DFT results

## MnFe(110) surface (Pm-3m), 5.9 Å film
DFT (PBEsol) results
density of states within about 0.2 eV of the Fermi level: 1.525 states/eV per atom
spin polarisation near the Fermi level: 25.23 %

## InBi(100) surface (P4/nmm), 5.0 Å film
DFT (PBE) results
remark: doubtful
density of states within about 0.2 eV of the Fermi level: 0.243 states/eV per atom

## MoGeSi (Cmmm), (100) surface, 9.3 Å film
DFT (PBE) results
density of states within about 0.2 eV of the Fermi level: 0.571 states/eV per atom

## ZrTiSi2(100) surface (P21/m), 15.4 Å film
r2SCAN meta-GGA results
density of states within about 0.2 eV of the Fermi level: 0.475 states/eV per atom

## MnFe2(001) surface (Fmmm), 5.9 Å film
DFT (PBE) results
density of states within about 0.2 eV of the Fermi level: 1.318 states/eV per atom
spin polarisation near the Fermi level: 15.62 %
largest spin moment on one atom: 2.275 μB

## PdNi2 (P-3m1), (10-10) surface, 6.9 Å film
DFT (PBE) results
density of states within about 0.2 eV of the Fermi level: 1.659 states/eV per atom
spin polarisation near the Fermi level: -76.09 %
largest spin moment on one atom: 0.856 μB

## TiSi (Cmmm)
DFT-LDA results
density of states within about 0.2 eV of the Fermi level: 0.566 states/eV per atom

## TiMo(010) surface (Cmmm), 6.9 Å film
revPBE results
density of states within about 0.2 eV of the Fermi level: 1.333 states/eV per atom

## PtS2(001) surface (Pnnm), 9.2 Å film
revPBE results
density of states within about 0.2 eV of the Fermi level: 0.540 states/eV per atom

## rutile-type IrO2(110) surface, 9.6 Å film
RPBE results
density of states within about 0.2 eV of the Fermi level: 0.704 states/eV per atom

## ZrSnS2Se2 (Pm)
PBE+D3(BJ) results
density of states within about 0.2 eV of the Fermi level: 0.164 states/eV per atom

## TiSn2Se6 (C2/m), sheet, 2 layers
DFT-LDA results
density of states within about 0.2 eV of the Fermi level: 0.274 states/eV per atom

## CdSnP2 (R3m)
DFT (PBEsol) results
density of states within about 0.2 eV of the Fermi level: 0.138 states/eV per atom

## HfTiN2 (P4/mmm)
r2SCAN meta-GGA results
density of states within about 0.2 eV of the Fermi level: 0.376 states/eV per atom
mean Fermi velocity: 7.910 10⁵ m/s

## NbS2 (R-3m)
r2SCAN+rVV10 results
density of states within about 0.2 eV of the Fermi level: 0.539 states/eV per atom
mean Fermi velocity: 4.823 10⁵ m/s

## Au3In2Ga4(10-10) surface (P-3m1), 7.7 Å film
DFT (PBE) results
density of states within about 0.2 eV of the Fermi level: 0.449 states/eV per atom

## TaMoN (P4/nmm), (100) surface, 7.7 Å film
DFT (PBEsol) results
density of states within about 0.2 eV of the Fermi level: 0.670 states/eV per atom

## InSb(010) surface (Pmmn), 6.1 Å film
r2SCAN+D3(BJ) results
density of states within about 0.2 eV of the Fermi level: 0.632 states/eV per atom

## rutile WO2 (P42/mnm)
r2SCAN+rVV10 results
density of states within about 0.2 eV of the Fermi level: 0.231 states/eV per atom

## tetragonal WSi2(001) surface (I4/mmm), 15.7 Å film
DFT (PBE) results
density of states within about 0.2 eV of the Fermi level: 0.384 states/eV per atom

## monoclinic CoGe(110) surface (C2/m), 7.1 Å film
r2SCAN meta-GGA results
density of states within about 0.2 eV of the Fermi level: 0.679 states/eV per atom

## Nb2Mn (P-3m1), (0001) surface, 14.2 Å film
DFT (PBEsol) results
remark: doubtful
density of states within about 0.2 eV of the Fermi level: 0.937 states/eV per atom

## ZnBi(001) surface (Pbca), 12.4 Å film
DFT (PBEsol) results
density of states within about 0.2 eV of the Fermi level: 0.192 states/eV per atom

## L11 PtAg(10-10) surface, 5.7 Å film
DFT (PBE) results
density of states within about 0.2 eV of the Fermi level: 0.675 states/eV per atom